Simulation summary

Calculations on the Langmuir–Hinshelwood step Al(N(CH₃)₂)* + H* -> Al* + HN(CH₃)₂* over Al-terminated Ni₂Al₃(101̄1) with RPBE//rev-vdW-DF2 (remark: the saddle is only one stage's, and another may be higher; DFT didn't follow the whole path) yield a transition-state energy relative to the separately adsorbed reactants of 1.25 eV.

With r²SCAN, we obtain for a singly coordinated O with a dangling bond, bonded to one Si, near the SiO₂/Si(111) interface, interface model 2 (0.7 Å into the amorphous SiO2 from interface 2, total charge 0, reaction: O-H → bare O + H in a nearby bond) (remark: one path at one site in one model; not checked against measurements) a forward barrier height of 2.73 eV, an E_TS − E_FS of 0.75 eV and a reaction energy ΔE_r (E_FS − E_IS) of 1.98 eV.

With r²SCAN+rVV10, we obtain for the reaction Cu* + Cl* → Cu vacancy + CuCl(g) at a top Cu atom (originally bonded to 3 Cl) on (110)-oriented CuCl surface (1.60 nm² cell) (remark: not checked against measurements; the whole slab distorted, so it may not be the real surface) an etch product desorption energy of 3.05 eV.

Calculations on the S-S pair (S_C–S_C) in cubic diamond (C) (charge -1, spin 1/2, about Cs symmetry, nucleus: S with 5 C at 1.79 to 1.92 Å and 1 S at 2.35 Å, part of the defect, 2.35 Å from the atom with the most spin) with HSE yield a C_Q(³³S) of 16.8 MHz, an asymmetry parameter η of 0.19, a site spin magnetisation (Voronoi-cell integration) of 0.018 electrons, an integrated s spin density inside the atomic PAW sphere of 0.017 electrons, a N_p↑ − N_p↓ in the atom's PAW sphere of 0.007 electrons and a d contribution to the site's PAW-sphere spin magnetisation of -0.003 electrons.

With PBEsol on HSE06 geometries, we obtain for Be on Si's site in diamond cubic Si in Fd-3m (charge -1, spin 1/2, about Cs symmetry, nucleus: Si with 4 Si at 2.36 to 2.38 Å, 5.78 Å from the atom with the most spin, mean of 2 alike) (remark: probably depends on the cell's size; the isotropic part lacks core polarization) a ²⁹Si isotropic hyperfine coupling constant of -8.35 MHz and a ²⁹Si anisotropic HFCC A_aniso (A∥ = A_iso + 2A_aniso) of -3.78 MHz.

Calculations on sphalerite-structure GaN:(Be,Zr) with 25 at.% Be and 25 at.% Zr relative to all cations (stress-free, one quasi-random Ga24Be12Zr12N48 cell) with GGA-PBEsol (remark: not checked against measurements) yield a lattice parameter a of 4.492 Å.

Calculations on Be impurity in hexagonal Pd₂Si in P6̄2m, No. 189 (rich limits set by the pure elements or spontaneous vacancies, ignoring other compounds) with PBEsol on r²SCAN geometries (remark: not checked against measurements) yield an equilibrium interstitial diffusion activation energy Q in the Pd-rich limit, measured from its lowest-energy site of 3.02 eV and an equilibrium interstitial diffusion activation energy Q in the Si-rich limit, measured from its lowest-energy site of 1.77 eV.

Calculations on the metathesis reaction Ga(CH₃)₃ + SiF₄ → Ga(CH₃)₂F + SiF₃CH₃ in the gas phase with transition-state theory with Eckart tunneling on PW6B95-D3(BJ)//ωB97X-D3(BJ) (remark: not checked against measurements) yield a log₁₀[k_∞(100 °C)/(cm³ molec⁻¹ s⁻¹)] of -24.4, a log₁₀[k_∞(200 °C)/(cm³ molec⁻¹ s⁻¹)] of -22.3, a log₁₀[k_∞(300 °C)/(cm³ molec⁻¹ s⁻¹)] of -20.9 and a log₁₀[k_∞(400 °C)/(cm³ molec⁻¹ s⁻¹)] of -19.9.